Computed values

Q: What does r2SCAN meta-GGA give for RbCm2F8 in C2/m?
A: The ΔH$_f$ (incl. SOC) is -3.771 eV per atom and the total DOS at the Fermi energy calculated with SOC is 0.71 per eV per atom.

Task: estimate the r2SCAN meta-GGA result for CmTa$_2$O$_7$ in C2/m, monoclinic.
Answer: ΔH$_f$ (incl. SOC) -3.065 eV per atom and total DOS at the Fermi energy calculated with SOC 0.18 per eV per atom

Q: What does r2SCAN meta-GGA give for Cm$_3$Os$_2$O$_{10}$ in P-1, triclinic?
A: The ΔH$_f$ (incl. SOC) is -2.370 eV per atom and the total DOS at the Fermi energy calculated with SOC is 0.11 per eV per atom.

Task: estimate the r2SCAN+rVV10 result for CmSbSe in P4/nmm, tetragonal.
Answer: ΔH$_f$ (incl. SOC) -1.476 eV per atom and total DOS at the Fermi energy calculated with SOC 0.014 per eV per atom

Task: estimate the r2SCAN meta-GGA result for Th2CmO6 in P-3m1.
Answer: ΔH$_f$ (incl. SOC) -3.805 eV per atom and total DOS at the Fermi energy calculated with SOC 0.19 per eV per atom

Task: estimate the r2SCAN meta-GGA result for CmZr$_2$F$_{12}$ in C2/m, monoclinic.
Answer: ΔH$_f$ (incl. SOC) -3.850 eV per atom and total DOS at the Fermi energy calculated with SOC 0.36 per eV per atom